Simulation summary

Crystal, Space group, Case, Method, Result, measured
HfZr2Pt4Sb4, I-42m, -, GLLB-SC, computed lowest direct band-gap energy E_dir 1.818 eV, -
Sn4ZnAlIn4Mg2, #23, "(010) biaxial strain, ε = -1%", PET-MAD-S 1.6 (machine-learned potential), total energy per atom referenced to zero strain 0.727 meV per atom; direction-averaged in-plane stress σip (positive for tension) -0.482 GPa, -
Al2AgLiSe4, #82, at the lattice parameters of LiAgGa2Se4, MACE-MPA-0 (machine-learned potential), arithmetic mean of the Voigt and Reuss shear moduli 17.52 GPa; VRH-averaged elastic modulus E 45.67 GPa; elastic stiffness constant C11 54.38 GPa; elastic stiffness constant C12 28.46 GPa; elastic stiffness constant C13 32.49 GPa; elastic stiffness constant C33 52.44 GPa, -
TaKO3, #65, -, r²SCAN, electron band mass 0.49 m_e, "TaKO3 (perovskite, Pm-3m): electron mass 0.8 m_e (density-of-states, Seebeck coefficient)"
CrMo2N, #194, -, GGA-PBEsol, electronic DOS in a window of about ±0.2 eV centered on the Fermi energy 1.020 states/eV per atom; spin polarisation in the vicinity of the Fermi level -14.59 %; maximum local spin moment 1.271 μB, -
BiLaRb2S4, #10, -, SevenNet-l3i5 (machine-learned potential), softest optical mode frequency at q = 0 (negative if unstable) 18.75 cm^-1, -
CuBa2O3, #71, "(001) biaxial strain, ε = -1.6%", PET-OMAD-S (machine-learned potential), volume per atom 16.4 A^3/atom, -
PtCo5MoTa, #1, -, r²SCAN, electronic DOS in a window of about ±0.4 eV centered on the Fermi energy 0.630 states/eV per atom; spin polarisation in the vicinity of the Fermi level -11.61 %; maximum local spin moment 1.170 μB, -